Computed values

(100) Al4Ni3Pt surface (Cmmm, No. 65), 11.6 Å thick film; MACE-MPA-0 (machine-learned potential); surface energy γ: 1.9 J/m²
hafnium(III) nitride (HfN) (P63/mmc, No. 194), (10-10) face, 10.9 Å thick film; PBE; surface energy γ: 2.1 J/m²
(100) AlGa2As2Sb surface (Pmn21, No. 31), 6.2 Å thick film; SevenNet-l3i5 (machine-learned potential); surface energy γ: 0.5 J/m²
(110) orthorhombic stannous sulfide surface (Pnma, No. 62), 3.8 Å thick film; MACE-MPA-0 (machine-learned potential); surface energy γ: 0.2 J/m²
(101) rutile germanium(IV) oxide surface (P42/mnm, No. 136), 9.7 Å thick film; LDA (remark: doubtful: it includes the strain energy of another functional's geometry); surface energy γ: 1.9 J/m²
(110) GeSiO4 surface (C2221, No. 20), 5.1 Å thick film; MACE-MPA-0 (machine-learned potential); surface energy γ: 0.6 J/m²
(110) SrLi4N2 surface (I41/amd, No. 141), 4.0 Å thick film; PBEsol; surface energy γ: 1.4 J/m²
LaNO4 (I41/amd), (110) surface, 5.0 Å film; MACE-MPA-0 (machine-learned potential); surface energy γ: 0.5 J/m²
alpha-quartz SiO2 (P3221), (0001) surface, 7.3 Å film; PBE+D3(BJ) (remark: doubtful: it includes the strain energy of another functional's geometry); surface energy γ: 2.4 J/m² [measured: SiO2 (quartz, P3121): mean surface energy = 0.78 J/m² (powder)]
(100) ZnLaSbO surface (P4/nmm, No. 129), 8.4 Å thick film; PBEsol; surface energy γ: 0.7 J/m²
(010) Zn2Cd3S2Se3 surface (Cm, No. 8), 8.3 Å thick film; PBE; surface energy γ: 0.3 J/m²
hafnium zirconate (HfZrO4) (Pc, No. 7), (010) face, 5.0 Å thick film; SevenNet-l3i5 (machine-learned potential); surface energy γ: 1.4 J/m²